DFT results

melt-quenched amorphous InGaZnO4 (quench rate 3 K/ps), O atom (bonded to 1 In, 1 Ga and 2 Zn; 3.12 Å from the defect) at interstitial H (charge -1; as H on metal; nearest metals Zn at 1.6 Å, Zn at 1.8 Å, Ga at 2.8 Å, Ga at 3.0 Å and In at 3.1 Å) / r2SCAN meta-GGA (remark: such values missed their lab check; a learned potential made the glass; usually not the lowest form at this charge) / C_Q(¹⁷O): -3.53 MHz / η (EFG): 0.48